optB88-vdW//r2SCAN+rVV10 gives the reaction Ru(tmm)(CO)3 → RuC7H6O3(CH3)* (in which the surface's Si-C bond parts, with what it took from the surface in brackets; Ru(tmm)(CO)3 = tricarbonyl(trimethylenemethane)ruthenium) on amorphous SiO2 with 4.1 Si-CH3 per nm² (1.45 nm² cell) (remark: not checked against measurements; may include the release of crowding strain; one patch of a glass that a learned potential made; the slab may have a lower form) a reaction energy (from the separated reactants to the adsorbed products) of -0.08 eV.
ωB97M-V//r2SCAN+rVV10 gives the reaction Ru(tmm)(CO)3 → Ru(tmm)(CO)2* + CO (Ru(tmm)(CO)3 = tricarbonyl(trimethylenemethane)ruthenium) at a full inhibitor layer of trichloro(propyl)silane (bound by Si(nPr)Cl3 + H* → SiC3H7Cl2* + HCl; 2.6 per nm²), less one molecule per cell, on a-Si3N4 slab terminated by NH2 (4.3 nm⁻²) and NH (4.3 nm⁻²) (surface cell area 1.16 nm²) (remark: not checked against measurements; its edge-sharing tetrahedra may be unusually reactive; one patch of a glass that a learned potential made; the slab has a lower form) a reaction energy (from the separated reactants to the adsorbed products) of 1.03 eV and a reaction energy (from the separated reactants to the separated products) of 1.18 eV.
rev-vdW-DF2 gives the fragmentation of surface-bound Al(CH3CH(CH2)CH3)(acac) into Al(CH3CH(CH2)CH3) and acetylacetonate adsorbates on Al3Sc(111) terminated by aluminum and scandium (acac: acetylacetonate) (remark: this method puts whole depositions too far uphill) a reaction energy (each species adsorbed separately) of 0.13 eV.
rev-vdW-DF2 predicts that N2O* → NO* + N* on Ru(0001) (remark: not checked against measurements) has a reaction energy (each species adsorbed separately) of -2.16 eV.
r2SCAN+rVV10//rev-vdW-DF2 predicts that the elementary step MoO(C2H5)Cl2* + * → MoOCl2* + C2H5* on Mo(110) (remark: this method puts whole depositions too far uphill) has a reaction energy (each species adsorbed separately) of -0.25 eV.
r2SCAN+rVV10//rev-vdW-DF2 gives the splitting of CHNH2* into NH2* and CH* on the Al3Ta(110) surface with aluminum as the outermost layer (remark: not checked against measurements) a reaction energy (each species adsorbed separately) of -1.11 eV.
rev-vdW-DF2//r2SCAN+rVV10 gives the etch step (*Si)SiCl3 + H(g) → *Si• + SiHCl3(g) (H• breaking the last Si-Si back bond) on mono-H-terminated Si(111), one H per top-layer Si (1.15 nm² supercell) (remark: not checked against measurements) a reaction energy (from the separated reactants to the separated products) of -0.92 eV, a reaction energy (from the separated reactants to the adsorbed products, before desorption) of -1.24 eV and a desorption energy of the gaseous product of 0.31 eV.
RPBE//rev-vdW-DF2 gives the reaction H2* → 2 H* on Ir(111) precovered with 1.9 CH2CHCH2 per nm² (1.03 nm² cell) (remark: not checked against measurements) a reaction energy (each species adsorbed separately) of -0.64 eV.
r2SCAN+rVV10//rev-vdW-DF2 predicts that the reaction SiHI3* → SiI3* + H* on Si-terminated TaSi2(10-12) (remark: not checked against measurements) has a reaction energy (each species adsorbed separately) of -1.25 eV.
r2SCAN+rVV10 gives the reaction O-H* + Ru(tmm)(CO)3 → O-Ru(CO)3(tmm·H)* (Ru(tmm)(CO)3 = tricarbonyl(trimethylenemethane)ruthenium) on TiN(111) ending in a complete oxygen layer at the would-be nitrogen sites, with every third O atom bonded to H (surface cell area 0.93 nm²) (remark: not checked against measurements) a reaction energy (from the separated reactants to the adsorbed products) of -0.66 eV.
r2SCAN+rVV10 gives the reaction MoF6 → MoF5* + F* at a full inhibitor layer of trimethoxy(propyl)silane (bound by Si(nPr)(OMe)3 → SiC5H13O2* + CH2O* + ½ H2; 2.0 per nm²), less one molecule per cell, on W (110), bare (surface cell area 1.48 nm²) (remark: not checked against measurements; other bonds change too; the reference layer relaxed to a lower form) a reaction energy (from the separated reactants to the adsorbed products) of -4.95 eV.
optB88-vdW//rev-vdW-DF2 predicts that the reaction Zn(dmap)* → Zn* + dmap* on Ni(111) (dmap: 1-dimethylamino-2-propoxide) (remark: this method puts whole depositions too far uphill) has a reaction energy (each species adsorbed separately) of -0.11 eV.
rev-vdW-DF2 gives the reaction RhO(chd)* → Rh(chd)* + O* on Rh(111) (chd: 1,3-cyclohexadiene) (remark: this method puts whole depositions too far uphill) a reaction energy (each species adsorbed separately) of -0.15 eV.
rev-vdW-DF2//r2SCAN+rVV10 predicts that the reaction HfCp2Cl2 → Hf(C5H5)2Cl* + Cl* (HfCp2Cl2 = dichlorobis(cyclopentadienyl)hafnium) at a full inhibitor layer of acetylacetone (enol) (bound by Hacac → C5H7O2* + ½ H2; 2.7 per nm²), less one molecule per cell, on Cu (111), bare (surface cell area 1.48 nm²) (remark: not checked against measurements; the inhibitors move aside, over an unknown barrier) has a reaction energy (from the separated reactants to the adsorbed products) of -0.09 eV.
rev-vdW-DF2 gives the reaction MoCl2* + H* → MoCl* + HCl* on Si-terminated tetragonal MoSi2(112) (remark: this method puts whole depositions too far uphill) a reaction energy (each species adsorbed separately) of 1.56 eV.
rev-vdW-DF2 gives the reaction O2* → 2 O* on Al-terminated RuAl(100) (remark: not checked against measurements) a reaction energy (each species adsorbed separately) of -3.64 eV.